First-principles data

[LAK] CdHfMoO6 (P312, trigonal): atomic volume = 13.1 A^3/atom
[WC] Mo3Ti (Pm-3n, cubic) (remark: doubtful): electronic density of states near the Fermi level (within about 0.2 eV) = 1.066 states/eV per atom
[AM05] Au5PdSn2 (Pmm2) (remark: doubtful: it includes the strain energy of another functional's geometry): E_f = -0.13 eV/atom
[PET-MAD-S 1.6 (machine-learned potential)] Sr2Cu3InO7 (Pmmm), +2% uniaxial strain along [001]: atomic volume = 12.3 A^3/atom